{"compound": "Σ5 (310)[001] symmetric tilt coincidence-site-lattice boundary in CsCl-type IrAl with Mo occupying the Al site", "system": "substitutional at the most compressed Al site, one solute per 0.85 nm²", "method": "DFT (r2SCAN)", "remark": "not checked against measurements", "segregation energy E_seg (zero: solute substituting in bulk IrAl, negative: bound) [eV]": -0.60}